DFT results

[HSE06] trigonal Sr3MgFe2O9 [P3m1, trigonal]: formation energy = -2.06 eV/atom
[HSE06] cubic Ni2CoSi [F-43m, cubic]: volume = 10.3 Å³/atom
[HSE06+BSE] tetragonal ZnTl2CdF6 [P4/mmm, tetragonal], at 3 GPa: refractive index at 589 nm with excitons = 1.965
[r²SCAN] orthorhombic WTi3O8 [Immm, orthorhombic]: longest distance from W to its first shell of neighbours = 1.984 Å